Computed values

Ta4Nb3C6 in R3; DFT (r2SCAN); formation energy: -0.70 eV/atom
ScGaO3 in Pnma; hybrid DFT (HSE06); calculated minimum vertical gap between the valence and conduction bands: 6.22 eV
Sr3BeO4 in Pnma; r2SCAN+rVV10; formation energy: -3.01 eV/atom
La3GdW6O24 in P1; HSEsol; atomic volume: 14.5 Å³/atom
Ti2SnO6 in I41/amd, ion: O, by: vacancy, directions: 1; r2SCAN+U (on a learned potential's structures, which DFT didn't relax again where its forces were small, with any size correction from that potential's own relaxations) (remark: here with no correction for the supercell's size); migration energy for vacancy-mediated O diffusion along the most favorable pathway: 0.18 eV
Hg7Zn8MnSe8S8 in R3m; r2SCAN+rVV10; crystallographic density Dx: 6.30 g/cm3; formation energy with respect to competing phases: 77 meV per atom; cohesive energy (E_coh): 2.72 eV/atom
InAlO3 in P63/mmc; DFT (r2SCAN); r2SCAN-calculated ε_inf: 3.63
BaRh2Se4 in P21/m; DFT (r2SCAN); formation energy: -1.02 eV/atom